Computed values

According to HSE06, defect complex of C_O and H near the interface of amorphous HfO2 on amorphous In3GaZn2O8 (d_int = 0.5 Å (in a-In3GaZn2O8, from interface #1)) (remark: one site in one model; a metastable level; the glass itself may hold the carrier; this method missed its lab check) has a transition level above valence band of amorphous In3GaZn2O8 (+2/+1) of 2.02 eV and a transition level above valence band of amorphous In3GaZn2O8 (0/-1) of 1.95 eV.
At the HSE06 level, N on O's site near the interface of amorphous Al2O3 on amorphous In3GaZn2O8 (0.1 Å into the amorphous In3GaZn2O8 from interface 1) (remark: one site in one model; the glass itself may hold the carrier; includes a wider rearrangement of the stack; an unsure charge correction; its depth differs with its charge; this method missed its lab check) shows a transition level above valence band of amorphous In3GaZn2O8 (+4/+3) of 1.96 eV, a transition level above valence band of amorphous In3GaZn2O8 (+4/-1) of 2.06 eV and a transition level above valence band of amorphous In3GaZn2O8 (+3/-1) of 2.08 eV.